{"formula": "Si at the grain boundary of a Σ3 (110) twist bicrystal of bcc Mo", "case": "on Mo sites, solute coverage 1.19 atoms/nm²", "xc": "r²SCAN", "shortest Si–Mo interatomic distance [Å]": 2.67, "Bader charge qB of the Si impurity [e]": -0.57, "Δδn (normal expansion, relative to clean GB) [Å]": -0.03}